Simulation summary

[SevenNet-l3i5 (machine-learned potential)] YGeTaO6 [P-31c]: formation energy = -2.7 eV per atom
[vdW-DF3-opt1] Ti₃Sb₄ [#139] (remark: doubtful: it includes the strain energy of another functional's geometry): formation energy = -0.4 eV per atom
[DFT (r2SCAN)] cubic ZrPt₃: formation energy = -1.1 eV per atom; vs measured: ZrPt3 (P63/mmc): formation enthalpy = -552 kJ/mol (298 K)
[DFT-PBEsol] IrNi8 [I4/mmm]: formation energy = 0.0 eV per atom
[MS1] TiIrSi [#62]: formation energy = -1.0 eV per atom
[DFT-PBEsol] BeCu₂ZrS₄ [#121]: formation energy = -0.9 eV per atom
[PET-OMat-S (machine-learned potential)] V3Mo2 [R-3m]: formation energy = -0.1 eV per atom
[DFT-PBEsol] Zn₂AgGaSe₄ [#38]: formation energy = -0.5 eV per atom
[SevenNet-0 (machine-learned potential)] Zn2Cd3Se3Te2 [R3m]: formation energy = -0.6 eV per atom
[DFT-PBEsol] MgNbFe₂ [#225]: formation energy = 0.1 eV per atom
[DFT (r2SCAN)] CaZnGa3 [I-4m2]: formation energy = -0.4 eV per atom
[LAK] Th₄N₂Bi₂SO [#21]: formation energy = -1.9 eV per atom
[hybrid DFT (HSE06)] CaRuFeP₂ [#119] (remark: doubtful: it includes the strain energy of another functional's geometry): formation energy = -0.7 eV per atom
[DFT (LDA)] WNiCoCu [F-43m] (remark: doubtful: it includes the strain energy of another functional's geometry): formation energy = 0.1 eV per atom
[r²SCAN+rVV10] Co₆HfTaTiSi₆ [#42] (remark: doubtful: it includes the strain energy of another functional's geometry): formation energy = -0.6 eV per atom
[PET-OMat-S (machine-learned potential)] Zn₂N [#136]: formation energy = 0.3 eV per atom
[rMS-RPBEl] Zr₈Au₂GaPd [#89] (remark: doubtful: it includes the strain energy of another functional's geometry): formation energy = -0.5 eV per atom
[DFT-PBEsol] ScGaSi2 [P-3m1]: formation energy = -0.4 eV per atom
[r²SCAN+SOC] MoNb₂Si₃Ge₃ [#5]: formation energy = -0.3 eV per atom
[BEEF-vdW] CaScCuS₃ [#63]: formation energy = -1.6 eV per atom
[DFT-PBEsol] LaCoAl₆ [#123]: formation energy = -0.4 eV per atom
[SCAN] BAl4As4Sb [I-4m2]: formation energy = -0.2 eV per atom
[DFT (r2SCAN)] ZnSeO₄ (zinc selenate) [#88]: formation energy = -1.0 eV per atom; vs measured: ZnSeO4 (phase not stated): formation enthalpy = -664.73 kJ/mol (298.15 K, solution calorimetry)
[DFT (r2SCAN)] V₂Si₅C₇ [#160]: formation energy = -0.2 eV per atom
[DFT-PBEsol] InGa3Al4As8 [C2]: formation energy = -0.3 eV per atom
[DFT-PBEsol] La₂YSnSb [#26]: formation energy = -0.9 eV per atom
[MS-PBEl] AgZn₂AlTe₄ [#121] (remark: doubtful: it includes the strain energy of another functional's geometry): formation energy = -0.4 eV per atom
[DFT-PBEsol] CoPt5 [C2/m]: formation energy = 0.0 eV per atom
[hybrid DFT (HSE06)] MnFeIn [#62] (remark: doubtful: it relaxed to a cell whose proportions differ from the given one's by over 8%): formation energy = 0.1 eV per atom
[DFT (r2SCAN)] Zr₂Nb₂FeCo [#90]: formation energy = 0.0 eV per atom
[DFT-PBEsol] Hf₆Co₄Si₃Ge₃ [#38]: formation energy = -0.8 eV per atom
[MACE-MPA-0 (machine-learned potential)] Y₂CrRu₂ [#71] (remark: doubtful: it relaxed to a cell whose proportions differ from the given one's by over 8%): formation energy = -0.2 eV per atom